Calculated properties

B2PN (#115), (001) plane strained biaxially by -2.4% | PBE | volume per atom 8 Å³ per atom